Computed values

trigonal NiRu2Al3 (P-3m1); LDA; DOS near EF (about ±0.4 eV): 0.255 states/eV per atom; energy of mixing ΔE_mix (reference states: RuAl and NiAl, both in space group Pm-3m): -57.33 meV atom⁻¹
AlB2-type tantalum diboride; r²SCAN; DOS near EF (about ±0.4 eV): 0.313 states/eV per atom
tetragonal ZrNbC2 (P4/mmm); PBEsol; DOS near EF (about ±0.4 eV): 0.309 states/eV per atom; Hill-averaged shear modulus GH: 198.4 GPa; Young's modulus (Voigt–Reuss–Hill average): 480.3 GPa; maximum zone-centre phonon frequency ω_max of the modelled cell: 623.5 1/cm; energy of mixing ΔE_mix (reference states: ZrC and NbC, both in space group Fm-3m): 4.890 meV atom⁻¹; Poisson's ratio (Voigt–Reuss–Hill average): 0.210 [observed: Zr0.5Nb0.5C (alloy, Fm-3m): Young's modulus = 451 GPa (before irradiation)]
OsSi (Pm-3m); PBEsol; DOS near EF (about ±0.4 eV): 0.163 states/eV per atom; Hill-averaged shear modulus GH: 141.3 GPa; Young's modulus (Voigt–Reuss–Hill average): 369.0 GPa; elastic stiffness constant C11: 615.9 GPa; elastic stiffness constant C12: 167.4 GPa; elastic stiffness constant C44: 102.8 GPa
orthorhombic HfAlB4 (Pmmm); r²SCAN; DOS near EF (about ±0.4 eV): 0.127 states/eV per atom
B2 TaW; rev-vdW-DF2; DOS near EF (about ±0.4 eV): 0.767 states/eV per atom; alloy formation energy referenced to the Im-3m phases of tungsten and tantalum: -102.1 meV atom⁻¹
rocksalt hafnium monocarbide; r²SCAN; DOS near EF (about ±0.4 eV): 0.125 states/eV per atom
B1 lanthanum monotelluride; PBEsol; DOS near EF (about ±0.4 eV): 0.635 states/eV per atom
rhombohedral Ta2TiB6 (R-3m); PBEsol; DOS near EF (about ±0.4 eV): 0.257 states/eV per atom; Hill-averaged shear modulus GH: 247.8 GPa; Young's modulus (Voigt–Reuss–Hill average): 584.3 GPa; maximum zone-centre phonon frequency ω_max of the modelled cell: 853.4 1/cm; energy of mixing ΔE_mix (reference states: TiB2 and TaB2, both in space group P6/mmm): -33.44 meV atom⁻¹; Poisson's ratio (Voigt–Reuss–Hill average): 0.179
Ta (Im-3m); r²SCAN; DOS near EF (about ±0.4 eV): 1.248 states/eV per atom
fcc metallic lead; LAK (remark: doubtful); DOS near EF (about ±0.4 eV): 0.531 states/eV per atom
cubic PdAsSe (P2_13); LDA; DOS near EF (about ±0.4 eV): 0.430 states/eV per atom
bcc metallic lithium; PBE; DOS near EF (about ±0.4 eV): 0.485 states/eV per atom; Hill-averaged shear modulus GH: 4.33 GPa; Young's modulus (Voigt–Reuss–Hill average): 11.76 GPa; elastic stiffness constant C11: 14.94 GPa; elastic stiffness constant C12: 13.41 GPa; elastic stiffness constant C44: 11.02 GPa [observed: shear modulus = 4.2 GPa (β (bcc, A2)), Young's modulus = 11.4 GPa (β (bcc, A2)), C11 = 13.4 GPa (bcc, single crystal), C12 = 11.4 GPa (single crystal, 298 K, adiabatic), C44 = 8.8 GPa (300 K)]
rhombohedral MgAg (R-3m); PW91; DOS near EF (about ±0.4 eV): 0.287 states/eV per atom
tetragonal SrAg (P4/mmm); PBEsol; DOS near EF (about ±0.4 eV): 0.680 states/eV per atom; maximum zone-centre phonon frequency ω_max of the modelled cell: 126.0 1/cm
cubic scandium mononitride; LDA (VWN); DOS near EF (about ±0.4 eV): 0.041 states/eV per atom
orthorhombic OsC2 (Immm), same cell size and shape as OsB2; r2SCAN+rVV10; DOS near EF (about ±0.4 eV): 0.272 states/eV per atom
fcc titanium; PBEsol; DOS near EF (about ±0.4 eV): 1.616 states/eV per atom; maximum zone-centre phonon frequency ω_max of the modelled cell: 236.3 1/cm
tetragonal AgIr (P4/mmm); PBEsol; DOS near EF (about ±0.4 eV): 1.310 states/eV per atom; degree of spin polarisation around EF: -5.47 %; largest local magnetic moment (spin contribution): 0.327 μB
Pt (platinum); WC+SOC; DOS near EF (about ±0.4 eV): 1.371 states/eV per atom
Pt3Au (Pm-3m); PBEsol; DOS near EF (about ±0.4 eV): 1.060 states/eV per atom; Hill-averaged shear modulus GH: 63.64 GPa; Young's modulus (Voigt–Reuss–Hill average): 176.4 GPa; maximum zone-centre phonon frequency ω_max of the modelled cell: 186.2 1/cm; Poisson's ratio (Voigt–Reuss–Hill average): 0.386; longitudinal sound velocity vl (polycrystalline): 4.040 km s⁻¹
cubic Ta3Au (Fm-3m); SCAN; DOS near EF (about ±0.4 eV): 0.770 states/eV per atom
tetragonal ScAlRh2 (P4/mmm); PBEsol; DOS near EF (about ±0.4 eV): 0.224 states/eV per atom; Hill-averaged shear modulus GH: 84.59 GPa; Young's modulus (Voigt–Reuss–Hill average): 219.5 GPa; maximum zone-centre phonon frequency ω_max of the modelled cell: 317.1 1/cm; Poisson's ratio (Voigt–Reuss–Hill average): 0.297; longitudinal sound velocity vl (polycrystalline): 6.086 km s⁻¹
cubic CuIr3 (Pm-3m); RPBE; DOS near EF (about ±0.4 eV): 1.363 states/eV per atom
TaTi2B6 (R-3m); r²SCAN; DOS near EF (about ±0.4 eV): 0.203 states/eV per atom
Co2HfSi2 (I4/mmm); LDA; DOS near EF (about ±0.4 eV): 0.528 states/eV per atom
BaSr2Hg3 (P-3m1); PBEsol; DOS near EF (about ±0.4 eV): 0.677 states/eV per atom; Hill-averaged shear modulus GH: 16.61 GPa; Young's modulus (Voigt–Reuss–Hill average): 42.35 GPa; maximum zone-centre phonon frequency ω_max of the modelled cell: 103.8 1/cm; energy of mixing ΔE_mix (reference states: SrHg and BaHg, both in space group Pm-3m): 5.970 meV atom⁻¹; Poisson's ratio (Voigt–Reuss–Hill average): 0.275
tetragonal ordered Zr0.5Ti0.5C (P4/nmm), SL with (m, n) = (2, 2); WC; DOS near EF (about ±0.4 eV): 0.166 states/eV per atom
hexagonal close-packed zinc; PBEsol; DOS near EF (about ±0.4 eV): 0.222 states/eV per atom; maximum zone-centre phonon frequency ω_max of the modelled cell: 217.9 1/cm
NaCl-type scandium monoselenide; LDA; DOS near EF (about ±0.4 eV): 0.574 states/eV per atom
hexagonal Mg3ScB8 (P6/mmm); PBEsol; DOS near EF (about ±0.4 eV): 0.176 states/eV per atom; Hill-averaged shear modulus GH: 144.7 GPa; Young's modulus (Voigt–Reuss–Hill average): 336.1 GPa; elastic stiffness constant C11: 471.9 GPa; elastic stiffness constant C13: 41.15 GPa; elastic stiffness constant C33: 314.9 GPa
Pd (palladium); PBE (remark: doubtful: the average over energy may be far from the value at the Fermi level itself, and can even change the other way); DOS near EF (about ±0.4 eV): 1.653 states/eV per atom